amorphous SiO2 with 4.1 OH per nm², reaction O-H* + Hf(NMe2)4 → O-Hf(NMe2)3* + HNMe2 (Hf(NMe2)4 = tetrakis(dimethylamido)hafnium) at a full inhibitor layer of 1,3-dimethylimidazol-2-ylidene (bound by IMe + H* → C5H9N2*; 0.7 per nm²), 1.45 nm² cell, gas at 10 Pa
functional: transition-state theory on ωB97M-V//r2SCAN+rVV10
remark: not checked against measurements; from a constrained structure, not a true saddle; one patch of a glass that a learned potential made; the slab has a lower form; with estimated vibrations
Arrhenius parameter E$_{a}$ for the rate constant from the adsorbed state at 250 °C: 0.53 eV
log10 of the forward rate constant from the adsorbed state (s⁻¹) at 250 °C: 8.0
log10 of the reverse rate constant in s⁻¹ at 250 °C: -2.2
log10 of the reaction probability at 250 °C: -1.3

dititanium nitride (P4$_{2}$/mnm), oxygen hopping between interstitial positions, in the slowest direction, within the (001) plane
functional: r2SCAN + harmonic transition-state theory
remark: not checked against measurements; one saddle of the network is mostly a move of host atoms, with an assumed prefactor
common logarithm of the diffusion constant in m² s⁻¹ at 100 °C: -46.9
common logarithm of the diffusion constant in m² s⁻¹ at 400 °C: -28.8
common logarithm of the diffusion constant in m² s⁻¹ at 800 °C: -20.4
Arrhenius activation energy E$_{a}$ of diffusion at 400 °C: 3.00 eV
log₁₀[D₀/(m² s⁻¹)] at 400 °C: -6.3

clean Au(111) single-crystal surface, ordered monolayer of the phosphonic acid C12H27O3P (R-PO(OH)2 → RPO3H* + ½ H2, R = dodecyl), 4.58 molecules per nm², 1 per cell
functional: rev-vdW-DF2
remark: this kind of calculation missed its lab check; such tilts were far too large; without the herringbone reconstruction
tilt angle of the tails relative to the surface normal: 39 degrees

clean (100)-oriented TiN surface, tricarbonyl(trimethylenemethane)ruthenium adsorbed on a full inhibitor layer of trichloro(propyl)silane (bound by Si(nPr)Cl3 → SiC3H7Cl2* + Cl*; 1.7 per nm²), 1.78 nm² cell
functional: transition-state theory on optB88-vdW//r2SCAN+rVV10
remark: not checked against measurements; with estimated vibrations
Arrhenius E$_{des}$ for intact molecular desorption at 250 °C: 1.21 eV
log10(k$_{des}$/s⁻¹) for molecular desorption at 150 °C: 5.0
log10(k$_{des}$/s⁻¹) for molecular desorption at 250 °C: 7.7
log10(k$_{des}$/s⁻¹) for molecular desorption at 350 °C: 9.6

OH-terminated a-WO$_{3}$ (4.1 OH/nm²) as a model for tungsten native oxide, reaction O-H* + HfCl4 → O-HfCl3* + HCl, 1.46 nm² cell
functional: HSE06-D3(BJ)//r2SCAN+rVV10
remark: r2SCAN+rVV10 missed its lab check on barriers; one patch of a glass that a learned potential made
activation energy from the adsorbed state: 0.51 eV
transition-state energy relative to the separated reactants: -0.86 eV

the gas-phase reaction Ru(C2Me2)(CO)4 → Ru(C2Me2)(CO)3 + CO, C2Me2: 2-butyne
functional: a collision-limit estimate on ωB97M-V//PBE0-D3(BJ)
remark: not checked against measurements
upper limit of log10 k∞ (k∞ in s⁻¹) at 200 °C: 8.6
upper limit of log10 k∞ (k∞ in s⁻¹) at 300 °C: 10.3
upper limit of log10 k∞ (k∞ in s⁻¹) at 400 °C: 11.4

clean Si-Co-Si trilayer-terminated CoSi$_{2}$(111), Cl atom (bonded to Si and Co of the surface) of reacted MoCl5 (split into Cl3Mo (on Co and Si), Cl (on Co and Si) and Cl (on Si)), coverage 0.91 per nm²
functional: PBEsol ΔSCF on r2SCAN+rVV10 geometries
remark: not checked against measurements; other products may be lower
Cl 2p3/2 BE shift (after adding the work function of the surface without adsorbates, reference: Cl attached to H in HCl vapor): -3.36 eV

conversion of adsorbed AlH3I and adsorbed TiI3 into adsorbed TiHI3 and adsorbed AlH2I on Al-terminated Al3Ti(110)
functional: rev-vdW-DF2
remark: this method puts whole depositions too far uphill
reaction energy E$_{rxn}$, non-interacting separate adsorbates: -0.37 eV

gas-phase dissociative electron attachment e⁻ + AsEt2 → AsEt⁻ + C2H5
functional: r2SCAN-D4//ωB97X-D3(BJ)
remark: not checked against measurements
thermodynamic threshold (T = 0 K): 1.47 eV

H/Ge(100)-(2×1) (1 H on each dimer atom), ordered monolayer of the alkene C6H12 (Ge-H* + R-CH=CH2 → Ge-CH2CH2R*, R = butyl), 3.13 molecules per nm², 1 per cell
functional: r2SCAN+rVV10 on rev-vdW-DF2 geometries
remark: this kind of calculation missed its lab check; such changes were mostly too negative
ΔWF upon coating (vacuum-level offset, band bending not included): -0.65 eV

amorphous In-Zn-O with In:Zn = 1:1, In atom (bonded to 5 O; to 4 O without the defect; 2.72 Å from the defect) at interstitial H (charge -1; as a hydroxyl; nearest metals In at 2.7 Å, In at 2.7 Å, In at 2.9 Å, In at 3.1 Å and Zn at 3.1 Å)
functional: HSE06 on r2SCAN geometries
remark: such values missed their lab check, which had only other elements; a learned potential made the glass; it may ionize in a larger cell; metals trap two of the electrons, and in HSE06 such forms are almost never as stable as charge +1; includes a lasting rearrangement of the glass
QCC C_Q for In-115: -200 MHz

amorphous multicomponent oxide with In, Ga and Zn cations in a mole ratio of 1:1:2, O atom (bonded to 1 In, 1 Ga and 1 Zn; 3.02 Å from the defect) at interstitial H (charge -1; as H on metal; nearest metals Zn at 1.7 Å, Zn at 1.8 Å, Ga at 2.2 Å, Zn at 2.9 Å and Zn at 3.1 Å)
functional: LAK on r2SCAN geometries
remark: such values missed their lab check; a learned potential made the glass; usually not the lowest form at this charge; includes a lasting rearrangement of the glass
C_Q(¹⁷O): 4.80 MHz

aqueous-phase Ga–As bond scission in the GaAs cluster model Ga(OH)$_{2}$(H$_{2}$O)-AsH$_{2}$ by CH3COOH, 3 further explicit waters, etchant at 1 mol/L, a path on which the metal first binds the new group
functional: r2SCAN-D4/SMD//B3LYP-D4
remark: this method missed its lab check; in ωB97M-V/SMD it lies below a neighboring minimum, so is no barrier from that side; includes the metal's uptake of water; the metal may hold too few waters
Gibbs free energy of TS3 (Ga-As bond cleavage) relative to the separated reactants at 25 °C: 0.5 kJ mol⁻¹

conversion of the ring species cyclo[CCCH$_{2}$CH$_{2}$CCHCH$_{2}$CH$_{2}$]* to cyclo[CCCH$_{2}$CH$_{2}$CHCCH$_{2}$CH]* with release of H* onto Ir(211)
functional: RPBE//rev-vdW-DF2
forward barrier E$_{a}$,fwd, referenced to the adsorbed reactant: 0.87 eV

beta-Si3N4 (P63/m), vacancy of N, on the N site with 3 Si neighbours at a mean 1.73 Å, net spin 0 μB at charge +3 and 1 μB at charge +2
functional: HSE
remark: one charge is never the lowest (negative U); from an extrapolated curve; such barriers missed their lab check, and real ones can be far lower
classical thermal barrier for electron capture from the 1D configuration-coordinate model, starting charge state +3: 1.02 eV

the reaction Ti(N(CH3)2)3Cp(g) + 3 SiH3Cl(g) → TiSi2(s) + SiHCl3(g) + 3 CH3NCH2(g) + 5/2 C2H4(g) + 3 H2(g)
functional: r2SCAN+rVV10//rev-vdW-DF2
remark: this method missed its lab check, putting depositions too far uphill
electronic contribution to the reaction energy: 4.14 eV
ΔG$_{rxn}$ (200 °C, each gas at 1 bar): 0.11 eV
ΔG$_{rxn}$ (300 °C, each gas at 1 bar): -0.67 eV
ΔG$_{rxn}$ (400 °C, each gas at 1 bar): -1.44 eV